Relaxed structures from a DFT study of interstitial Ar in HfZrO4 (P21)

They can include metastable forms and reference structures, such as a clean host or a free molecule. Learned potentials proposed many of the starting structures, and made any amorphous part.

A periodic cell (ArHf16O64Zr16, charge -1, atomic moments summing to 0.8 μB), relaxed in r2SCAN with forces of up to 0.38 eV/Å left:
97
Lattice="-0.0046 0 10.5321 10.0993 0 5.2652 -0.0023 10.1551 5.266" pbc="T T T"
O 2.35 0.988 1.781
Zr 1.182 2.61 2.436
Zr 4.054 0.298 2.722
O 2.898 3.327 3.33
O 0.215 1.314 3.845
O 0.169 6.401 3.848
O 5.336 1.387 3.872
O 0.166 3.846 3.989
O 2.935 0.842 4.569
O 7.913 0.751 4.609
O 2.87 5.845 4.604
Hf 3.88 2.603 5.097
Hf 1.165 5.02 5.367
Hf 6.204 0.018 5.452
Hf 1.132 0.085 5.521
O 2.106 3.121 5.849
O 2.271 8.469 5.92
O 7.233 3.301 5.955
O 4.876 6.412 6.442
O 4.855 1.323 6.461
O 9.928 1.267 6.486
O 4.84 3.875 6.656
O 2.129 0.712 7.214
O 7.177 0.707 7.196
O 7.21 5.877 7.153
O 1.965 5.216 7.256
Zr 1.285 7.19 7.388
Zr 1.18 2.639 7.711
Zr 6.211 2.587 7.734
Zr 6.157 7.682 7.743
Zr 3.873 0.064 8.048
Zr 8.886 5.145 8.049
Zr 3.846 5.158 8.122
O 3.19 7.202 8.321
Ar 1.863 9.248 8.528
O 2.941 3.159 8.57
O 7.914 3.311 8.584
O 7.874 8.371 8.634
O 0.193 1.326 9.133
O 5.216 1.321 9.123
O 0.185 6.43 9.125
O 5.398 6.372 9.215
O 0.194 3.861 9.306
O 5.236 3.852 9.312
O 5.044 8.971 9.29
O 2.865 0.745 9.812
O 7.842 0.853 9.783
O 7.928 5.816 9.822
O 2.975 5.533 10.036
Hf 3.82 2.608 10.342
Hf 8.925 2.571 10.318
Hf 3.857 7.503 10.32
Hf 8.911 7.648 10.367
Hf 1.191 0.043 10.696
Hf 6.241 0.078 10.673
Hf 1.139 5.111 10.703
Hf 6.235 5.111 10.692
O 2.182 8.339 11.093
O 2.12 3.308 11.193
O 7.243 3.3 11.203
O 7.207 8.372 11.202
O 9.851 1.294 11.745
O 4.936 1.397 11.7
O 9.768 6.232 11.677
O 4.834 6.395 11.744
O 9.844 3.78 11.875
O 4.851 3.873 11.922
O 4.856 8.931 11.922
O 9.92 8.819 11.97
O 7.197 0.749 12.468
O 2.114 5.801 12.492
O 7.16 5.775 12.464
Zr 6.289 2.668 12.965
Zr 1.188 7.644 13.036
Zr 6.193 7.657 12.986
Zr 3.861 5.138 13.325
Zr 8.918 5.118 13.329
Zr 8.895 10.115 13.344
Zr 8.905 0.048 13.361
O 2.918 8.341 13.828
O 7.881 8.29 13.848
O 7.979 3.256 13.88
O 5.223 6.404 14.392
O 5.255 3.884 14.563
O 5.249 8.949 14.591
O 0.174 8.929 14.663
O 9.848 9.133 14.957
O 7.877 5.806 15.077
Hf 8.93 2.559 15.64
Hf 3.902 7.68 15.611
Hf 8.841 7.606 15.682
Hf 6.201 5.111 15.965
O 7.212 8.434 16.518
O 9.882 6.391 17.013
O 9.874 3.844 17.16
O 4.835 9.009 17.202
O 9.976 8.924 17.371

A periodic cell (ArHf16O64Zr16, charge -4), relaxed in r2SCAN with forces of up to 0.52 eV/Å left:
97
Lattice="-0.0046 0 10.5321 10.0993 0 5.2652 -0.0023 10.1551 5.266" pbc="T T T"
O 2.052 0.531 2.102
Zr 1.194 2.453 2.44
Zr 3.882 0.145 2.817
O 0.187 1.275 3.818
O 5.257 1.346 3.874
O 0.191 6.371 3.889
O 0.23 3.801 4.048
O 2.869 0.943 4.613
O 2.882 5.778 4.626
Hf 3.917 2.628 5.136
Hf 6.254 0.06 5.427
Hf 1.137 5.071 5.453
O 2.205 3.237 5.952
O 7.331 3.316 5.992
O 2.175 8.24 6.056
O 4.893 1.346 6.426
O 4.922 6.4 6.408
O 9.751 1.292 6.53
O 4.896 3.866 6.73
O 2.136 5.642 7.14
O 2.023 0.462 7.175
O 7.181 0.706 7.18
O 7.191 5.778 7.258
Zr 1.397 2.383 7.73
Zr 6.243 2.58 7.751
Zr 6.133 7.645 7.757
Zr 1.543 7.457 7.875
Zr 8.918 5.093 8.107
Zr 3.912 5.245 8.086
O 7.989 3.25 8.59
O 7.947 8.343 8.632
O 2.747 3.589 8.68
O 2.67 8.824 8.949
O 5.324 1.179 9.077
O 0.152 1.288 9.099
O 0.047 6.447 9.116
O 5.368 6.321 9.312
O 5.252 8.974 9.252
O 5.256 3.737 9.365
O 0.166 3.929 9.364
O 0.063 8.92 9.371
O 2.544 6.218 9.662
O 7.898 0.742 9.83
Hf 3.67 2.139 9.904
O 7.984 5.772 9.878
O 3.079 0.074 9.973
Hf 3.893 7.683 10.248
Hf 8.997 2.52 10.373
Hf 8.983 7.663 10.401
Hf 0.924 5.351 10.626
Hf 1.259 10.058 10.579
Hf 6.183 0.062 10.69
Hf 6.273 5.032 10.749
Hf 1.194 0.047 10.795
O 1.864 2.131 10.896
Ar 3.189 4.236 11.093
O 7.331 3.251 11.221
O 7.26 8.41 11.204
O 2.191 8.316 11.291
O 9.941 1.248 11.668
O 4.833 1.406 11.688
O 4.766 6.414 11.762
O 9.942 6.372 11.752
O 4.877 8.947 11.819
O 9.92 3.815 11.916
O 9.902 8.932 11.891
O 5.281 4.074 12.291
O 7.214 0.707 12.431
O 7.267 5.914 12.418
O 2.015 5.839 12.479
Zr 6.179 7.67 12.946
Zr 6.299 2.56 13.04
Zr 1.17 7.671 13.011
Zr 8.932 0.003 13.298
Zr 8.939 5.117 13.263
Zr 3.814 10.115 13.285
Zr 8.913 10.134 13.302
Zr 3.871 5.218 13.426
O 2.921 3.271 13.719
O 2.964 8.099 13.819
O 7.956 3.316 13.893
O 7.87 8.344 13.859
O 5.278 6.387 14.413
O 5.295 8.876 14.549
O 0.24 8.926 14.601
O 5.226 3.871 14.72
O 7.883 0.822 15.053
O 7.889 5.845 15.106
Hf 9.001 2.58 15.615
Hf 3.866 7.726 15.643
Hf 8.803 7.713 15.612
Hf 6.255 5.112 15.987
O 7.161 8.392 16.522
O 9.752 6.431 17.023
O 10.087 3.872 17.173
O 9.87 8.892 17.183
O 4.802 8.985 17.191

A periodic cell (ArHf32O128Zr32), relaxed in r2SCAN:
193
Lattice="10.1016 -10.1551 -0.0009 -10.1016 -10.1551 0.0009 -10.097 0 -10.5312" pbc="T T T"
Hf -9.131 -14.948 -10.427
Hf -13.97 -10.175 -10.383
Hf -8.913 -10.115 -10.366
Hf -3.862 -10.127 -10.366
Hf -13.959 -15.22 -10.345
Hf -19.021 -10.117 -10.29
Hf -13.936 -5.139 -10.328
Hf -8.903 -5.06 -10.338
O -8.172 -18.268 -10.009
Ar -6.946 -16.145 -9.924
O -7.926 -1.901 -9.875
O -12.985 -11.94 -9.831
O -7.904 -11.891 -9.824
O -2.833 -11.91 -9.843
O -12.876 -6.895 -9.831
O -7.887 -6.869 -9.821
O -2.756 -6.837 -9.799
O -15.373 -8.828 -9.371
O -10.402 -13.862 -9.316
O -5.27 -13.936 -9.348
O -10.291 -8.853 -9.33
O -5.24 -8.851 -9.34
O -10.259 -3.781 -9.323
O -5.23 -3.785 -9.324
O -10.057 -16.442 -9.15
O -0.199 -11.415 -9.155
O -0.355 -8.89 -9.233
O -15.341 -11.399 -9.137
O -10.294 -11.372 -9.136
O -5.237 -11.391 -9.147
O -10.258 -6.319 -9.117
O -5.194 -6.329 -9.109
O -4.825 -16.297 -8.775
O -12.987 -14.519 -8.58
O -7.989 -14.384 -8.61
O -2.809 -14.418 -8.646
O -12.998 -9.483 -8.638
O -2.944 -9.474 -8.58
O -7.942 -9.43 -8.601
O -7.931 -4.384 -8.575
O -8.102 -20.02 -8.37
Zr -3.847 -12.659 -8.11
Zr -8.903 -7.587 -8.057
Zr -3.849 -7.601 -8.058
Zr -8.884 -2.481 -8.08
Zr -8.915 -17.923 -8.044
Zr -13.973 -12.686 -8.05
Zr -8.904 -12.62 -8.046
Zr -13.902 -7.648 -7.991
Zr -11.263 -15.234 -7.722
Zr -16.333 -10.209 -7.688
Zr -1.205 -10.159 -7.723
Zr -11.282 -10.131 -7.736
Zr -6.22 -10.121 -7.743
Zr -6.218 -5.059 -7.72
Zr -11.254 -5.023 -7.736
Zr -6.191 -15.165 -7.641
O -7.205 -17.088 -7.304
O -12.259 -11.973 -7.186
O -7.198 -11.956 -7.168
O -2.156 -11.989 -7.175
O -12.248 -6.853 -7.164
O -7.183 -6.907 -7.191
O -2.125 -6.901 -7.193
O -7.128 -1.941 -7.171
O -9.921 -13.942 -6.667
O -4.825 -13.938 -6.658
O -14.98 -8.887 -6.657
O -9.926 -8.866 -6.668
O -4.866 -8.869 -6.687
O -9.883 -3.79 -6.669
O 0.182 -8.89 -6.623
O -4.835 -3.804 -6.644
O -9.908 -16.497 -6.455
O -14.942 -11.419 -6.453
O -9.909 -11.397 -6.457
O -4.84 -11.402 -6.49
O 0.202 -11.42 -6.455
O -9.881 -6.334 -6.465
O -4.832 -6.344 -6.447
O -4.931 -16.487 -6.317
O -7.251 -14.46 -5.952
O -12.329 -9.363 -5.993
O -7.256 -9.394 -5.973
O -2.194 -9.38 -5.977
O -2.178 -4.347 -5.959
O -2.175 -14.498 -5.949
O 2.861 -9.421 -5.939
O -7.208 -4.372 -5.934
Hf -6.23 -17.792 -5.4
Hf -11.275 -12.683 -5.437
Hf -6.192 -12.674 -5.445
Hf -1.148 -12.7 -5.428
Hf -11.264 -7.585 -5.438
Hf -6.214 -7.618 -5.44
Hf -1.159 -7.594 -5.421
Hf -6.198 -2.561 -5.408
Hf -8.944 -15.225 -5.101
Hf -3.865 -15.239 -5.076
Hf -3.837 -10.153 -5.125
Hf 1.178 -10.161 -5.08
Hf -13.964 -10.149 -5.078
Hf -8.931 -10.127 -5.102
Hf -8.911 -5.063 -5.109
Hf -3.859 -5.079 -5.087
O 2.222 -11.963 -4.559
O -2.797 -11.941 -4.554
O -7.899 -6.88 -4.566
O -2.848 -6.871 -4.561
O 2.202 -6.858 -4.598
O -2.846 -1.801 -4.556
O -2.831 -17.022 -4.542
O -7.828 -11.867 -4.534
O -5.247 -13.974 -4.068
O -0.172 -13.956 -4.061
O -10.302 -8.866 -4.071
O -5.233 -8.923 -4.122
O -0.186 -8.874 -4.062
O 4.882 -8.871 -4.062
O -0.196 -3.788 -4.063
O -5.237 -3.828 -4.036
O -0.191 -16.481 -3.878
O -5.154 -11.485 -3.931
O -10.268 -11.41 -3.878
O 4.886 -11.423 -3.852
O -0.178 -6.331 -3.861
O -5.205 -16.507 -3.78
O -0.133 -11.421 -3.837
O -5.23 -6.363 -3.841
O 2.176 -14.536 -3.357
O -2.865 -9.431 -3.369
O 2.179 -9.407 -3.356
O -2.875 -19.605 -3.343
O -7.972 -14.563 -3.343
O -2.89 -14.525 -3.333
O -7.952 -9.424 -3.341
O -2.884 -4.365 -3.336
Zr -3.838 -17.754 -2.765
Zr -8.936 -12.705 -2.801
Zr -3.845 -12.709 -2.784
Zr 1.249 -12.686 -2.778
Zr -8.959 -7.587 -2.832
Zr -3.851 -7.626 -2.795
Zr 1.2 -7.584 -2.798
Zr -3.862 -2.539 -2.773
Zr -6.271 -10.34 -2.654
Zr -6.235 -15.211 -2.461
Zr -1.203 -15.211 -2.484
Zr -11.269 -10.148 -2.454
Zr -1.157 -10.125 -2.489
Zr 3.885 -10.106 -2.473
Zr -6.223 -5.098 -2.468
Zr -1.18 -5.06 -2.448
O -7.121 -12.214 -2.038
O -2.114 -17.043 -1.906
O -2.158 -11.947 -1.932
O 2.899 -11.865 -1.933
O -7.239 -6.955 -1.925
O -2.148 -6.902 -1.933
O 2.909 -6.911 -1.931
O -2.139 -1.83 -1.921
O -4.905 -9.03 -1.543
O -4.842 -13.994 -1.396
O 0.075 -13.871 -1.422
O -9.926 -8.852 -1.41
O 0.193 -8.86 -1.417
O 5.248 -8.878 -1.398
O -4.92 -3.847 -1.392
O 0.192 -3.791 -1.392
O -4.824 -16.51 -1.163
O 0.241 -16.407 -1.192
O -4.82 -11.483 -1.235
O -9.877 -11.396 -1.208
O 0.204 -11.383 -1.194
O 5.272 -11.425 -1.206
O 0.213 -6.321 -1.196
O -4.868 -6.448 -1.142
O 2.64 -14.22 -0.849
O -7.151 -9.908 -0.811
O -2.208 -14.454 -0.699
O -2.214 -9.408 -0.722
O 2.86 -9.377 -0.701
O 7.905 -9.374 -0.706
O 2.889 -4.394 -0.668
O -2.193 -4.33 -0.7
Hf -6.347 -8.103 -0.423
Hf -1.109 -17.753 -0.157
Hf -6.222 -12.704 -0.188
Hf -1.226 -12.591 -0.191
Hf 3.866 -12.643 -0.179
Hf -1.141 -7.601 -0.175
Hf 3.884 -7.591 -0.164
Hf -1.15 -2.522 -0.158

A periodic cell (ArHf32O128Zr32, charge +4), relaxed in r2SCAN:
193
Lattice="10.1016 -10.1551 -0.0009 -10.1016 -10.1551 0.0009 -10.097 0 -10.5312" pbc="T T T"
Hf -13.955 -10.174 -10.368
Hf -8.905 -10.137 -10.358
Hf -3.863 -10.128 -10.362
Hf -8.894 -5.056 -10.352
Ar -8.044 -18.08 -10.303
O -7.015 -15.751 -10.301
Hf -13.954 -15.213 -10.348
Hf -9.108 -15.065 -10.303
Hf -13.884 -4.97 -10.306
Hf -19.207 -10.377 -10.231
O -12.929 -6.881 -9.872
O -12.986 -11.961 -9.831
O -2.886 -11.985 -9.844
O -7.899 -11.949 -9.829
O -7.866 -6.862 -9.835
O -2.753 -6.831 -9.801
O -8.003 -2.019 -9.798
O -15.386 -8.858 -9.416
O -10.425 -13.921 -9.268
O -5.25 -13.919 -9.333
O -10.283 -8.871 -9.315
O -5.215 -8.852 -9.343
O -10.293 -3.828 -9.314
O -5.242 -3.785 -9.318
O -0.243 -8.902 -9.226
O -10.013 -16.511 -9.087
O -5.05 -16.468 -9.111
O -0.267 -11.483 -9.113
O -15.353 -11.411 -9.134
O -10.291 -11.394 -9.136
O -5.238 -11.385 -9.134
O -10.262 -6.347 -9.121
O -5.187 -6.328 -9.137
O -13.007 -14.537 -8.57
O -2.844 -14.478 -8.606
O -8.02 -14.396 -8.581
O -13.009 -9.465 -8.607
O -2.908 -9.477 -8.595
O -7.93 -9.433 -8.607
O -7.947 -4.437 -8.554
O -8.029 -19.88 -8.542
Zr -8.899 -7.593 -8.066
Zr -3.842 -7.597 -8.064
Zr -13.958 -12.678 -8.039
Zr -3.875 -12.662 -8.04
Zr -8.932 -12.623 -8.028
Zr -13.9 -7.627 -8.02
Zr -8.896 -2.579 -8
Zr -9.002 -17.901 -7.815
Zr -6.273 -15.191 -7.824
Zr -11.291 -15.235 -7.703
Zr -16.33 -10.164 -7.714
Zr -1.241 -10.175 -7.681
Zr -11.269 -10.119 -7.725
Zr -6.233 -10.116 -7.727
Zr -11.242 -5.07 -7.717
Zr -6.214 -5.075 -7.729
O -7.212 -17.091 -7.432
O -12.247 -11.974 -7.19
O -2.175 -11.978 -7.151
O -12.225 -6.905 -7.185
O -7.168 -6.914 -7.186
O -2.077 -6.947 -7.202
O -7.172 -1.869 -7.166
O -7.228 -11.938 -7.148
O -4.882 -13.964 -6.704
O -14.976 -8.877 -6.678
O -9.896 -8.875 -6.655
O -4.852 -8.878 -6.693
O -4.851 -3.792 -6.651
O -9.913 -13.964 -6.641
O 0.144 -8.944 -6.556
O -9.907 -3.829 -6.623
O -4.89 -16.49 -6.48
O -14.952 -11.403 -6.463
O -4.86 -11.429 -6.474
O -4.796 -6.337 -6.491
O -9.875 -16.53 -6.421
O -9.904 -11.4 -6.442
O 0.198 -11.445 -6.449
O -9.874 -6.342 -6.441
O -7.238 -14.511 -6.01
O -2.192 -14.493 -5.962
O -12.295 -9.389 -5.965
O -2.202 -9.392 -5.953
O 2.796 -9.342 -6.007
O -2.173 -4.336 -5.978
O -7.228 -9.392 -5.948
O -7.223 -4.348 -5.927
Hf -6.23 -12.719 -5.455
Hf -6.191 -7.594 -5.475
Hf -6.192 -17.764 -5.444
Hf -11.283 -12.676 -5.45
Hf -1.162 -12.714 -5.408
Hf -11.241 -7.613 -5.414
Hf -1.146 -7.612 -5.384
Hf -6.21 -2.529 -5.429
Hf -8.895 -15.211 -5.089
Hf -3.879 -15.236 -5.116
Hf -3.838 -10.186 -5.145
Hf 1.183 -10.18 -5.052
Hf -13.961 -10.147 -5.091
Hf -8.894 -10.145 -5.088
Hf -8.911 -5.071 -5.074
Hf -3.863 -5.035 -5.126
O -2.827 -17.021 -4.571
O -2.841 -11.965 -4.562
O -2.803 -6.827 -4.592
O 2.238 -6.848 -4.609
O -2.858 -1.804 -4.571
O 2.216 -11.953 -4.538
O -7.868 -11.94 -4.484
O -7.846 -6.842 -4.532
O -5.225 -13.955 -4.074
O -5.157 -8.857 -4.13
O 4.865 -8.864 -4.083
O -5.229 -3.799 -4.07
O -0.198 -3.786 -4.051
O -0.166 -13.955 -4.021
O -10.231 -8.867 -4.04
O -0.178 -8.875 -4.023
O -5.209 -16.49 -3.866
O -10.298 -11.41 -3.867
O -5.222 -11.434 -3.892
O -0.178 -11.414 -3.851
O 4.879 -11.414 -3.853
O -5.182 -6.338 -3.926
O -0.126 -6.329 -3.86
O -0.143 -16.495 -3.839
O -7.909 -14.454 -3.36
O -2.879 -9.46 -3.357
O -2.87 -19.589 -3.343
O -2.877 -14.542 -3.331
O 2.188 -14.531 -3.27
O -7.862 -9.402 -3.334
O 2.179 -9.45 -3.339
O -2.889 -4.376 -3.344
Zr -3.731 -7.591 -2.899
Zr -3.846 -17.739 -2.807
Zr -9.035 -12.715 -2.836
Zr -3.833 -12.698 -2.795
Zr 1.188 -12.653 -2.786
Zr -8.856 -7.593 -2.824
Zr 1.216 -7.602 -2.779
Zr -3.857 -2.526 -2.79
Zr -6.072 -10.07 -2.663
Zr -6.153 -5.076 -2.601
Zr -6.206 -15.214 -2.465
Zr -1.178 -15.224 -2.459
Zr -11.281 -10.134 -2.46
Zr 3.89 -10.134 -2.465
Zr -1.164 -5.097 -2.487
Zr -1.155 -10.123 -2.448
O -2.039 -6.985 -1.983
O -2.102 -17.079 -1.916
O -2.141 -11.976 -1.922
O 2.91 -12.042 -1.882
O -6.995 -7.032 -1.945
O 2.923 -6.885 -1.934
O -2.169 -1.82 -1.92
O -7.307 -11.699 -1.787
O -4.881 -13.92 -1.384
O -9.867 -8.928 -1.372
O 0.221 -8.873 -1.383
O 5.259 -8.863 -1.418
O -4.862 -8.825 -1.43
O -4.936 -3.767 -1.393
O 0.177 -3.828 -1.415
O 0.202 -13.92 -1.345
O -4.833 -11.394 -1.262
O -4.553 -6.21 -1.344
O -4.814 -16.474 -1.199
O 0.208 -11.396 -1.204
O 5.265 -11.379 -1.198
O 0.236 -6.331 -1.189
O 0.151 -1.332 -1.202
O 0.271 -16.489 -1.146
O -7.29 -10.493 -0.914
O 2.842 -14.602 -0.666
O -2.182 -14.476 -0.697
O -2.19 -9.427 -0.693
O 2.883 -9.419 -0.699
O 7.933 -9.406 -0.681
O -2.176 -4.346 -0.731
O 2.848 -4.26 -0.733
Hf -5.699 -7.371 -0.273
Hf -1.166 -17.797 -0.177
Hf -1.2 -12.628 -0.173
Hf -1.125 -7.608 -0.16
Hf 3.901 -7.6 -0.174
Hf -1.214 -2.591 -0.164
Hf -6.186 -12.671 -0.102
Hf 3.941 -12.579 -0.13

A periodic cell (ArHf32O128Zr32, charge -2), relaxed in r2SCAN with forces of up to 0.12 eV/Å left:
193
Lattice="10.1016 -10.1551 -0.0009 -10.1016 -10.1551 0.0009 -10.097 0 -10.5312" pbc="T T T"
Hf -13.994 -15.221 -10.359
Hf -8.914 -15.159 -10.355
Hf -14.029 -10.154 -10.361
Hf -8.921 -10.128 -10.362
Hf -3.889 -10.154 -10.35
Hf -13.901 -4.995 -10.319
Hf -8.897 -5.029 -10.315
Hf -18.843 -10.607 -9.954
O -8.156 -2.535 -9.963
O -7.927 -6.949 -9.871
O -2.872 -11.981 -9.835
O -12.935 -11.931 -9.81
O -7.9 -11.926 -9.833
O -2.85 -6.88 -9.831
O -12.926 -6.836 -9.825
O -7.705 -16.721 -9.724
O -0.158 -8.96 -9.355
O -10.306 -8.883 -9.363
O -15.288 -8.792 -9.388
O -10.311 -13.939 -9.31
O -5.251 -13.93 -9.325
O -5.249 -8.866 -9.334
O -10.365 -3.868 -9.271
O -5.267 -3.795 -9.303
O -10.244 -16.503 -9.152
O -5.132 -16.428 -9.079
O -0.276 -11.547 -9.082
O -15.305 -11.429 -9.122
O -10.28 -11.403 -9.129
O -5.242 -11.402 -9.109
O -10.286 -6.364 -9.132
O -5.228 -6.336 -9.128
O -7.756 -19.294 -8.738
O -13 -14.534 -8.597
O -2.889 -14.499 -8.574
O -7.942 -14.406 -8.583
O -7.947 -9.46 -8.597
O -2.893 -9.456 -8.59
O -12.992 -9.449 -8.618
O -8.009 -4.638 -8.469
Zr -8.899 -17.731 -8.089
Zr -8.919 -12.639 -8.052
Zr -8.897 -7.583 -8.079
Zr -3.859 -7.603 -8.077
Zr -13.979 -12.688 -8.046
Zr -3.866 -12.665 -8.048
Zr -13.962 -7.647 -8.022
Zr -8.865 -2.627 -8.001
Zr -11.289 -10.136 -7.753
Zr -11.275 -15.217 -7.738
Zr -6.271 -15.201 -7.729
Zr -16.519 -10.341 -7.749
Zr -6.232 -10.123 -7.728
Zr -1.164 -10.146 -7.729
Zr -11.267 -5.072 -7.728
Zr -6.209 -5.084 -7.697
O -12.25 -11.998 -7.181
O -7.211 -11.95 -7.172
O -2.179 -11.969 -7.155
O -7.149 -6.986 -7.195
O -12.25 -6.914 -7.198
O -2.149 -6.906 -7.196
O -7.047 -2.125 -7.198
O -7.228 -17.003 -7.143
O -4.891 -13.952 -6.674
O -9.912 -13.944 -6.664
O -14.981 -8.88 -6.653
O -9.925 -8.882 -6.746
O -4.854 -8.881 -6.669
O 0.209 -8.869 -6.684
O -9.937 -3.825 -6.579
O -4.811 -3.83 -6.616
O -9.919 -16.486 -6.472
O -4.863 -16.494 -6.459
O -9.91 -11.404 -6.463
O -4.852 -11.411 -6.461
O -4.825 -6.353 -6.458
O -9.89 -6.346 -6.463
O -14.941 -11.44 -6.438
O 0.171 -11.422 -6.42
O -2.218 -14.485 -5.962
O 2.828 -9.491 -5.996
O -12.316 -9.409 -5.985
O -2.186 -9.402 -5.961
O -2.169 -4.355 -5.952
O -7.255 -14.476 -5.949
O -7.229 -9.412 -5.93
O -7.204 -4.418 -5.891
Hf -6.219 -17.789 -5.461
Hf -11.275 -7.622 -5.462
Hf -11.271 -12.687 -5.435
Hf -6.217 -12.688 -5.436
Hf -1.18 -12.692 -5.416
Hf -6.193 -7.612 -5.424
Hf -1.169 -7.607 -5.443
Hf -6.182 -2.575 -5.385
Hf -8.93 -15.248 -5.103
Hf -3.882 -15.239 -5.1
Hf -8.901 -10.17 -5.12
Hf 1.148 -10.155 -5.085
Hf -14.011 -10.132 -5.119
Hf -3.868 -10.14 -5.106
Hf -8.942 -5.051 -5.089
Hf -3.85 -5.087 -5.08
O -2.854 -17.038 -4.577
O -7.903 -11.96 -4.577
O 2.202 -11.969 -4.587
O -7.903 -6.881 -4.585
O -2.852 -6.901 -4.558
O 2.175 -6.93 -4.596
O -2.842 -11.931 -4.549
O -2.822 -1.769 -4.542
O -10.209 -8.871 -4.215
O -5.235 -13.96 -4.071
O -5.226 -8.89 -4.08
O -0.218 -8.877 -4.067
O 4.824 -8.889 -4.066
O -0.187 -3.796 -4.057
O -0.203 -13.937 -4.022
O -5.207 -3.811 -4.03
O -5.24 -16.502 -3.872
O -0.215 -16.471 -3.878
O -10.271 -11.422 -3.88
O -5.22 -11.428 -3.895
O -0.192 -6.343 -3.875
O -0.175 -11.407 -3.841
O 4.885 -11.418 -3.847
O -5.212 -6.341 -3.848
O -2.902 -19.563 -3.367
O -8.006 -14.639 -3.335
O -2.884 -14.536 -3.344
O 2.153 -14.502 -3.338
O -2.915 -9.455 -3.326
O 2.135 -9.469 -3.336
O -2.867 -4.363 -3.337
O -7.936 -9.492 -3.229
Zr -8.95 -7.54 -2.892
Zr -3.873 -17.736 -2.794
Zr -8.923 -12.718 -2.799
Zr -3.835 -12.7 -2.8
Zr 1.183 -12.664 -2.788
Zr -3.885 -7.637 -2.789
Zr 1.188 -7.598 -2.803
Zr -3.852 -2.522 -2.782
Zr -6.243 -15.204 -2.464
Zr -6.233 -10.329 -2.455
Zr -11.328 -10.186 -2.529
Zr -1.189 -10.135 -2.457
Zr 3.867 -10.128 -2.47
Zr -1.16 -5.074 -2.459
Zr -6.236 -5.021 -2.461
Zr -1.188 -15.199 -2.418
O -7.033 -12.397 -2.156
O 2.922 -6.973 -1.975
O -2.232 -16.953 -1.88
O -2.096 -12.011 -1.942
O 2.903 -11.972 -1.935
O -2.15 -6.913 -1.942
O -7.157 -6.776 -1.933
O -2.152 -1.856 -1.892
O -0.24 -18.803 -1.77
O -4.838 -13.963 -1.372
O 0.191 -13.92 -1.377
O 0.163 -8.867 -1.411
O 5.227 -8.868 -1.412
O -5.105 -8.843 -1.401
O -4.843 -3.768 -1.378
O 0.197 -3.794 -1.384
O -4.682 -11.441 -1.295
O -4.863 -16.49 -1.205
O 0.232 -16.463 -1.185
O -9.863 -11.367 -1.181
O 0.203 -11.386 -1.188
O 5.244 -11.397 -1.199
O -4.757 -6.272 -1.184
O 0.209 -6.317 -1.192
O -2.203 -14.452 -0.675
O 2.857 -14.412 -0.709
O -2.278 -9.377 -0.725
O 2.856 -9.421 -0.702
O 7.844 -9.436 -0.685
Ar -8.19 -8.579 -0.665
O 2.944 -4.544 -0.674
O -2.16 -4.333 -0.697
O -6.948 -10.696 -0.428
Hf -1.198 -17.829 -0.193
Hf -6.257 -12.7 -0.225
Hf -1.178 -12.662 -0.156
Hf 3.881 -12.659 -0.161
Hf -1.174 -7.585 -0.168
Hf 3.869 -7.596 -0.187
Hf -1.136 -2.523 -0.155
Hf -6.032 -7.362 -0.06
